Calculated properties

Compound  Space group  Theory  Cell volume per atom [Å3/atom]
CdZnS2  P3m1  DFT (PBEsol)  21.8
GdGaO3  R3c  SevenNet-l3i5 (machine-learned potential)  11.8